orthorhombic GeHf$_{3}$O$_{8}$ [Cmmm] / HSE06@PBE / computed lowest direct band-gap energy E$_{dir}$ 4.128 eV
Ga2Al2AsP3 [Fmm2], -1% uniaxial strain along [010] / GW (G0W0@PBE) / computed lowest direct band-gap energy E$_{dir}$ 2.106 eV
Pb3Zr2O7 [I4/mmm], at 12 GPa / hybrid DFT (HSE06) / computed lowest direct band-gap energy E$_{dir}$ 2.994 eV
monoclinic Au$_{2}$AsPO$_{8}$ [C2], biaxially strained by +0.5% in the (001) plane / HSE06@PBE / computed lowest direct band-gap energy E$_{dir}$ 3.519 eV